ordered LiMg0.5Hg0.5F3 (space group R3, #146)
functional: r²SCAN
lowest optical phonon frequency at Γ (imaginary shown as negative): 99.53 1/cm
relative permittivity ε_r (electronic contribution, averaged over directions): 2.395
polarization-averaged long-wavelength refractive index: 1.548
Δn (n_e − n_o): -0.017